Computed values

| Formula | System | Functional | Remark | Result |
|---|---|---|---|---|
| a-In–Ga–Zn–O with cation ratio In:Ga:Zn = 1:4:1 | O atom (bonded to 3 Ga and 1 Zn; 2.94 Å from the defect) at an O vacancy holding one H (charge +1; as H on metal; the missing O was bonded to 2 Ga; nearest metals Ga at 1.8 Å, Ga at 2.4 Å, Zn at 2.7 Å, Ga at 2.9 Å and Zn at 3.0 Å) | DFT-r2SCAN | such values missed their lab check; a learned potential made the glass | quadrupole coupling C_Q of ¹⁷O -2.85 MHz; field-gradient asymmetry η 0.85 |
| substitutional Ni on the Mo site next to S vacancy in freestanding 2H-MoS$_{2}$ monolayer | - | rev-vdW-DF2 | such values missed their lab check | transition level above valence band (-1/-2) 2.47 eV; transition level below conduction band (-1/-2) -0.74 eV; transition level relative to the vacuum level (-1/-2) -3.69 eV |
| bare Cu(111) | C atom (bonded to 3 H and Si) of intact adsorbed SiMe(OMe)3, coverage 1.14 per nm² | PBEsol ΔSCF on r²SCAN+rVV10 geometries | its lab check passed, but had no case like this; the hole is probably overscreened in this small cell | core-level C 1s binding energy (from the Fermi level, calibrated to one measured line) 285.14 eV |
| m-hafnium(IV) oxide | $\mathrm{S_{O}}$–$\mathrm{Si_{Hf}}$ pair, charge -1, spin 1/2, on the O site with 4 Hf at a mean 2.20 Å, about C1 symmetry, nucleus: O with 3 Hf at 2.04 to 2.18 Å, 4.84 Å from the atom with the most spin | PBEsol on HSE06 geometries | this charge is never the stable one | isotropic ¹⁷O hyperfine coupling a -9.40 MHz; axial ¹⁷O hyperfine coupling b (A∥ = a + 2b) -2.68 MHz; quadrupole coupling eQVzz/h of ¹⁷O 0.80 MHz; net spin on the atom (in its Voronoi cell) 0.029 electrons |